[DFT-r2SCAN] orthorhombic Be3(BO3)F3 [No. 36]: energy relative to competing phases = 20 meV per atom
[DFT-r2SCAN] orthorhombic MgZr2Co2Si3 [No. 63]: magnetic moment = 0.00 μ_B/atom
[DFT-HSE06] BeTe [F-43m]: volume = 22.4 Å3/atom
[DFT-HSE06] Ba2IrH5 [Pmn21]: calculated smallest direct gap = 1.32 eV